Calculated properties

Compound & Symmetry & Case & Method & Remark & Directional harmonic mean hole mass ⟨1/m$_{h}$*⟩⁻¹ [mₑ] \\
\hline
Si$_{3}$Ge$_{5}$O$_{16}$ & P1 & at 3 GPa & HSE06 hybrid DFT & doubtful & 3.665 \\
C$_{4}$H$_{7}$BrINSe$_{2}$ & Cc & cell parameters taken from C$_{4}$H$_{7}$BrINS$_{2}$ & r2SCAN meta-GGA & doubtful & 2.745 \\